Calculated properties

| compound | system | method | remark | ⁷⁵As nuclear quadrupole coupling constant [MHz] |
|---|---|---|---|---|
| zinc-blende AsGa | osmium substituting for gallium (Os_Ga), charge 0, spin 1/2, about C3v symmetry, nucleus: As with 4 Ga at 2.45 Å, 6.12 Å from the atom with the most spin, mean of 3 alike | r2SCAN on HSE06 geometries | sensitive to the k-mesh; rough, as it's sensitive to the k-mesh | 7.06 |